Simulation summary

NaMnO2 (space group Pmmn)
functional: r²SCAN
computed energy gap: 1.8 eV

orthorhombic PaCBr (space group Pmmn, #59)
functional: r²SCAN+rVV10
magnetization M: 0.0 μ_B/atom

Na3V2O5 (space group P-1)
functional: r²SCAN
enthalpy of formation: -2.3 eV per atom

monoclinic BaIn2P2 (space group P21/m, #11)
functional: r²SCAN+rVV10
ρ: 5.23 g/cm3
energy above the convex hull of competing phases: -15 meV/atom
cohesion energy: 3.69 eV per atom

tetragonal CrTaO4 (space group I41md, #109)
functional: r²SCAN+U
enthalpy of formation: -2.9 eV per atom

hexagonal YCuGe (space group P63/mmc, #194)
functional: r²SCAN
magnetization M: 0.0 μ_B/atom

monoclinic AgBiOBr2 (space group P21/m, #11)
functional: r²SCAN+rVV10
volume: 22 A^3/atom

cubic Sr2AuBi (space group Fm-3m, #225), spin-unpolarized
functional: r²SCAN+rVV10
volume: 31 A^3/atom

LiAgS (space group P42/ncm)
functional: r²SCAN
enthalpy of formation: -0.8 eV per atom

triclinic Mn5F12 (space group P-1, #2)
functional: r²SCAN
maximum atomic magnetic moment μ_max: 3.90 μ_B
magnetization: 0.00 T
magnitude of the spin polarization at the Fermi level: 0.0 %
E(lowest non-FM order) − E(FM): -4 meV per magnetic atom

trigonal SrMn2Bi2 (space group P-3m1, #164)
functional: r²SCAN
ρ: 6.79 g/cm3
cohesion energy: 3.03 eV per atom

orthorhombic Zr3S4 (space group Cmmm, #65)
functional: r²SCAN
rigidity modulus: 50 GPa
Young modulus: 130 GPa

MnZn2 (space group Fd-3m)
functional: PBE
maximum atomic magnetic moment μ_max: 3.67 μ_B
magnetization: 0.00 T
magnitude of the spin polarization at the Fermi level: 0.0 %
E(lowest non-FM order) − E(FM): -111 meV per magnetic atom

MnP-type IrSi
functional: PBE
magnetization M: 0.0 μ_B/atom

Cs2CuCoS2Cl (space group Cccm)
functional: r²SCAN
volume: 26 A^3/atom

orthorhombic Li2BaSiSe4 (space group Ama2, #40)
functional: HSEsol
enthalpy of formation: -1.4 eV per atom

LaNi2P2 (space group I4/mmm)
functional: r²SCAN
ρ: 6.60 g/cm3
energy above the convex hull of competing phases: 14 meV/atom
cohesion energy: 5.06 eV per atom
DOS at EF: 0.61 per eV per atom

Mn3B (space group Cmcm)
functional: r²SCAN
enthalpy of formation: -0.2 eV per atom

monoclinic K2CN2 (space group C2/m, #12)
functional: r²SCAN
ρ: 2.19 g/cm3
energy above the convex hull of competing phases: -161 meV/atom
cohesion energy: 4.38 eV per atom

PO2Br (space group Cc)
functional: r²SCAN+rVV10
volume: 20 A^3/atom

orthorhombic Nd2CrN2S (space group Pmmn, #59)
functional: r²SCAN linear response
spin-wave bandwidth (linear response): 174 meV
Curie-Weiss temperature from linear response: -1095 K
magnon velocity from linear response: 74.1 km/s

tetragonal MnAlSi (space group P4/nmm, #129), transition: Curie
functional: PBE force theorem, Monte Carlo
Curie temperature from the magnetic force theorem: 434 K

orthorhombic FeAl6 (space group Cmcm, #63)
functional: r²SCAN
ρ: 3.52 g/cm3
energy above the convex hull of competing phases: 1 meV/atom
cohesion energy: 3.87 eV per atom
DOS at EF: 0.33 per eV per atom
measured: density 3.45 g/cm³ (orthorhombic)

LaCCl (space group C2/m)
functional: r²SCAN+rVV10
ρ: 4.47 g/cm3
energy above the convex hull of competing phases: 33 meV/atom
cohesion energy: 5.96 eV per atom
DOS at EF: 0.35 per eV per atom

orthorhombic Si2O3(OH)2 (space group Ccc2, #37)
functional: r²SCAN
ρ: 1.83 g/cm3
energy above the convex hull of competing phases: 34 meV/atom
cohesion energy: 5.46 eV per atom
measured: Si2O3(OH)2 (monoclinic, P2/c): density 2060 kg/m³

rhombohedral ordered SrTe0.5S0.5 (space group R-3m, #166)
functional: r²SCAN
enthalpy of formation: -2.2 eV per atom

Ca2Ge2ICl5 (space group P3m1)
functional: r²SCAN
ρ: 2.88 g/cm3
energy above the convex hull of competing phases: 37 meV/atom
cohesion energy: 3.76 eV per atom
DOS at EF: 0.01 per eV per atom

monoclinic Be2Ga2Te5 (space group C2, #5)
functional: r²SCAN
magnetization M: 0.0 μ_B/atom

tetragonal Fe2MnAl (space group I4/mmm, #139)
functional: r²SCAN
enthalpy of formation: -0.1 eV per atom

La2AgO4 (space group Cmce)
functional: r²SCAN
computed energy gap: 0.0 eV

monoclinic FeOs2O6 (space group C2, #5)
functional: r²SCAN+U
ρ: 9.47 g/cm3
DOS at EF: 0.09 per eV per atom

orthorhombic K3TaO2F4 (space group Imm2, #44)
functional: r²SCAN+rVV10
ρ: 3.85 g/cm3
energy above the convex hull of competing phases: 70 meV/atom
cohesion energy: 5.13 eV per atom